When the product complex of the gas-phase ligand exchange Sc(MeCp)3 + Al(CH3)3 → Sc(MeCp)2(CH3) + Al(MeCp)(CH3)2 (singlet) is calculated with PBE0-D3(BJ)//ωB97X-D3(BJ) (remark: not checked against measurements), the relative enthalpy at 298 K (vs. separated reactants) is -70.6 kJ mol⁻¹.

When the reactant complex of the gas-phase ligand exchange Ni(acac)2 + SiH3N(CH3)2 → Ni(N(CH3)2)(acac) + SiH3OC(CH3)(CHC(CH3)(O)) (triplet; acac: acetylacetonate) is calculated with ωB97M-V//ωB97X-D3(BJ) (remark: not checked against measurements; a ground state's spin is unsure), the relative enthalpy at 298 K (vs. separated reactants) is -83.0 kJ mol⁻¹.

When the pre-reaction complex of the gas-phase protolysis NbI5 + HN(CH3)2 → Nb(N(CH3)2)I4 + HI (singlet) is calculated with PBE0-D3(BJ)//ωB97X-D3(BJ) (remark: not checked against measurements), the relative enthalpy at 298 K (vs. separated reactants) is -98.4 kJ mol⁻¹.

When the reactant complex of the gas-phase addition Nb((CH3)3CN)(N(CH3)2)3 + CH3OH → Nb((CH3)3CNH)(N(CH3)2)3(CH3O) (singlet) is calculated with PBE0-D3(BJ)//ωB97X-D3(BJ) (remark: not checked against measurements), the relative enthalpy at 298 K (vs. separated reactants) is -28.9 kJ mol⁻¹.

We ran PBE0-D3(BJ)//ωB97X-D3(BJ) on the reactant complex of the gas-phase abstraction Ir(MeCp)(chd) + F → Ir(cyclo[CH2CHCHCHCHCH])(MeCp) + HF (doublet; chd: 1,3-cyclohexadiene) (remark: not checked against measurements) and found that its relative enthalpy at 298 K (vs. separated reactants) is -209.4 kJ mol⁻¹.

When an intermediate of the gas-phase oxidative addition Pt(acac)2 + CH4 → PtH(acac)2(CH3) (singlet, with both the old and the new bonds; acac: acetylacetonate) is calculated with PBE0-D3(BJ)//ωB97X-D3(BJ) (remark: not checked against measurements), the relative enthalpy at 298 K (vs. separated reactants) is 149.9 kJ mol⁻¹.

We ran ωB97M-V//ωB97X-D3(BJ) on an intermediate of the gas-phase ligand exchange AlH(CH3)2 + Al(N(CH3)2)3 → AlH(N(CH3)2)(CH3) + Al(N(CH3)2)2(CH3) (singlet, with both the old and the new bonds) (remark: not checked against measurements) and found that its relative enthalpy at 298 K (vs. separated reactants) is -148.4 kJ mol⁻¹.

When the pre-reaction complex of the gas-phase oxidative addition RhH(CO)3 + PH3 → RhH2(PH2)(CO)3 (singlet) is calculated with PBE0-D3(BJ)//ωB97X-D3(BJ) (remark: not checked against measurements), the relative enthalpy at 298 K (vs. separated reactants) is -81.8 kJ mol⁻¹.